perovskite-structured BaTiO₃, pseudomorphic (110) layer, equibiaxial strain 0%, crystal symmetry R3m by r2SCAN+rVV10 (remark: not checked against measurements) → energy cost of straining the stress-free cell 0.0 meV per formula unit, average in-plane normal stress (positive in tension) 0.3 GPa
perovskite-structured SrTiO₃, (001) film clamped to the lattice of SrMoO3, space group Ima2 by r2SCAN+rVV10 (remark: not checked against measurements) → energy cost of straining the stress-free cell 23.0 meV per formula unit, average in-plane normal stress (positive in tension) 3.7 GPa, applied in-plane strain ε∥ (biaxial, tensile > 0) 1.63 %
TiO₂ anatase, pseudomorphic (100) layer, equibiaxial strain 0%, crystal symmetry I41/amd by r2SCAN+rVV10 (remark: not checked against measurements) → energy cost of straining the stress-free cell 0.0 meV per formula unit, average in-plane normal stress (positive in tension) 0.0 GPa
rutile TiO2, (110) film strained 25% of the way to the lattice of MoO2, space group Imma by LDA (remark: not checked against measurements) → energy cost of straining the stress-free cell 11.8 meV per formula unit, average in-plane normal stress (positive in tension) -0.2 GPa, in-plane epitaxial strain applied through basal lattice constant a (positive for tension) 1.44 %, strain applied to the film plane via the c lattice parameter (tension positive) -1.38 %
TiO₂ in the rutile structure, P1 phase, (101) film, 25% of the mismatch to WO₂ accommodated by strain by r2SCAN+rVV10 (remark: not checked against measurements; its symmetry isn't settled) → energy cost of straining the stress-free cell 10.4 meV per formula unit, average in-plane normal stress (positive in tension) 4.1 GPa, in-plane epitaxial strain applied through basal lattice constant a (positive for tension) 1.65 %, strain applied to the film plane via the c lattice parameter (tension positive) -1.51 %
perovskite-structured SrSnO₃, pseudomorphic (001) layer, equibiaxial strain -2%, crystal symmetry P21/m by LDA (remark: not checked against measurements) → energy cost of straining the stress-free cell 47.3 meV per formula unit, average in-plane normal stress (positive in tension) -6.0 GPa
rutile-type TiO₂ with 2 substitutional Al on the Ti sublattice and 1 vacancy on the O sublattice per 8-formula-unit cell, lowest-energy configuration found, (110) film under +1% biaxial strain, space group Cm by LDA (remark: not checked against measurements) → energy cost of straining the stress-free cell 9.9 meV per formula unit, average in-plane normal stress (positive in tension) 5.1 GPa
rutile TiO2 with 1 Al for Ti and 1 F for O in 8 formula units, lowest arrangement found, (110) film clamped to the lattice of MoO2, space group P1 by LDA (remark: not checked against measurements) → energy cost of straining the stress-free cell 169.2 meV per formula unit, average in-plane normal stress (positive in tension) -4.2 GPa, in-plane epitaxial strain applied through basal lattice constant a (positive for tension) 6.11 %, strain applied to the film plane via the c lattice parameter (tension positive) -5.37 %
perovskite-structured SrTiO₃, monoclinic Cc film, (111) orientation, biaxial strain of +3% by r2SCAN+rVV10 (remark: not checked against measurements) → energy cost of straining the stress-free cell 105.4 meV per formula unit, average in-plane normal stress (positive in tension) 8.9 GPa
perovskite SrTiO3 with 1 Ba for Sr in 4 formula units, (001) film clamped to the lattice of LaNiO3, space group Cmm2 by PBEsol (remark: not checked against measurements; for one orientation of the dopants) → energy cost of straining the stress-free cell 102.2 meV per formula unit, average in-plane normal stress (positive in tension) -8.9 GPa, applied in-plane strain ε∥ (biaxial, tensile > 0) -3.12 %
rutile TiO2 with 2 Ga for Ti and 1 O vacancy in 8 formula units, lowest arrangement found, (001) film at -2% biaxial strain, space group P1 by PBEsol (remark: not checked against measurements) → energy cost of straining the stress-free cell 23.6 meV per formula unit, average in-plane normal stress (positive in tension) -6.2 GPa
perovskite SrTiO₃ with 1 Ti replaced by Zr in a supercell of 4 formula units, (111)-oriented film under -2% biaxial strain, space group P1 by r2SCAN+rVV10 (remark: not checked against measurements; for one orientation of the dopants) → energy cost of straining the stress-free cell 52.4 meV per formula unit, average in-plane normal stress (positive in tension) -6.9 GPa
Si-substituted anatase TiO₂ (1 Si on Ti sites per 8 formula units), pseudomorphic (001) layer, equibiaxial strain 0%, crystal symmetry P4̄2m by LDA (remark: not checked against measurements) → energy cost of straining the stress-free cell 0.0 meV per formula unit, average in-plane normal stress (positive in tension) 0.0 GPa
rutile-phase TiO₂ containing 1 Al and 1 Ta in place of Ti atoms per 8 formula units, lowest-energy configuration found, (001) film under +2% biaxial strain, space group Cm by r2SCAN+rVV10 (remark: not checked against measurements) → energy cost of straining the stress-free cell 27.6 meV per formula unit, average in-plane normal stress (positive in tension) 6.7 GPa
perovskite SrTiO₃ with 4 Sr replaced by Ba in a supercell of 8 formula units, one quasi-random cell, (110) film at +2% biaxial strain, space group Cc by PBEsol (remark: not checked against measurements; for one orientation of the dopants) → energy cost of straining the stress-free cell 38.6 meV per formula unit, average in-plane normal stress (positive in tension) 4.9 GPa
perovskite-structured SrZrO₃, pseudomorphic (001) layer, equibiaxial strain -2%, crystal symmetry P21/m by r2SCAN+rVV10 (remark: not checked against measurements) → energy cost of straining the stress-free cell 53.8 meV per formula unit, average in-plane normal stress (positive in tension) -6.3 GPa
layered Ruddlesden-Popper perovskite Sr₅Ti₄O₁₃, (001) film at +2% biaxial strain, space group Cmc21 by PBEsol (remark: not checked against measurements) → energy cost of straining the stress-free cell 143.0 meV per formula unit, average in-plane normal stress (positive in tension) 3.9 GPa
rutile-type TiO₂ with 1 substitutional Mg on the Ti sublattice and 1 vacancy on the O sublattice per 8-formula-unit cell, lowest-energy configuration found, (110) film under +2% biaxial strain, space group P1 by r2SCAN+rVV10 (remark: not checked against measurements; for one orientation of the dopants) → energy cost of straining the stress-free cell 32.2 meV per formula unit, average in-plane normal stress (positive in tension) 7.1 GPa
rutile-type TiO₂ with 1 substitutional Mg on the Ti sublattice and 1 vacancy on the O sublattice per 8-formula-unit cell, (101) film strained to lattice-match IrO₂, minimum-energy configuration among those sampled, P1 space group by r2SCAN+rVV10 (remark: not checked against measurements; for one orientation of the dopants) → energy cost of straining the stress-free cell 12.5 meV per formula unit, average in-plane normal stress (positive in tension) -4.0 GPa, in-plane epitaxial strain applied through basal lattice constant a (positive for tension) -2.72 %, strain applied to the film plane via the c lattice parameter (tension positive) 5.99 %
rutile-type TiO₂ with 2 substitutional Al on the Ti sublattice and 1 vacancy on the O sublattice per 16-formula-unit cell, (101) film strained to lattice-match MoO₂, minimum-energy configuration among those sampled, P1 space group by PBEsol (remark: not checked against measurements; the rutile cell can't hold a distortion that may lower it; for one orientation of the dopants) → energy cost of straining the stress-free cell 90.7 meV per formula unit, average in-plane normal stress (positive in tension) 9.6 GPa, in-plane epitaxial strain applied through basal lattice constant a (positive for tension) 5.80 %, strain applied to the film plane via the c lattice parameter (tension positive) -5.44 %
perovskite-structured SrHfO₃, biaxially strained (111) film, ε = 0%, Pnma structure by PBEsol (remark: not checked against measurements) → energy cost of straining the stress-free cell 0.3 meV per formula unit, average in-plane normal stress (positive in tension) 0.4 GPa
perovskite SrTiO₃ with 1 Sr replaced by Ba in a supercell of 4 formula units, (001) film clamped to the lattice of SrVO3, space group Cmm2 by r2SCAN+rVV10 (remark: not checked against measurements; for one orientation of the dopants) → energy cost of straining the stress-free cell 86.4 meV per formula unit, average in-plane normal stress (positive in tension) -8.7 GPa, applied in-plane strain ε∥ (biaxial, tensile > 0) -2.70 %
rutile TiO2, (100) film strained 50% of the way to the lattice of IrO2, space group P42nm by LDA (remark: not checked against measurements; functionals give different space groups) → energy cost of straining the stress-free cell 48.5 meV per formula unit, average in-plane normal stress (positive in tension) 5.9 GPa, in-plane epitaxial strain applied through basal lattice constant a (positive for tension) -1.23 %, strain applied to the film plane via the c lattice parameter (tension positive) 3.78 %
perovskite-structured GdScO₃, pseudomorphic (001) layer, equibiaxial strain +1%, crystal symmetry P21/m by LDA (remark: not checked against measurements) → energy cost of straining the stress-free cell 11.4 meV per formula unit, average in-plane normal stress (positive in tension) 3.0 GPa